Calculated properties

SrAgPt$_{2}$Sn (I$\bar{4}$m2, No. 119), keeping the SrMgPt$_{2}$Sn lattice
functional: PBEsol
density of states within about 0.2 eV of the Fermi energy: 0.491 states/eV per atom
Drude plasma energy ħω_p averaged over directions: 5.083 eV
basal-plane Drude plasma energy ħω_p: 5.219 eV
Drude plasma energy ħω_p along the c axis: 4.799 eV
directionally averaged resistivity–mean free path product: 13.53 10⁻¹⁶ Ω m²
basal-plane ρλ: 12.74 10⁻¹⁶ Ω m²

ordered Ga$_{0.2}$Al$_{0.8}$P$_{0.4}$As$_{0.6}$ (I$\bar{4}$m2, No. 119)
functional: PET-OMat-S (machine-learned potential)
shear modulus (VRH average): 42.59 GPa
E$_{Hill}$: 106.5 GPa
elastic tensor component C$_{11}$: 135.5 GPa
elastic tensor component C$_{12}$: 26.44 GPa
elastic tensor component C$_{13}$: 51.52 GPa
elastic tensor component C$_{33}$: 110.6 GPa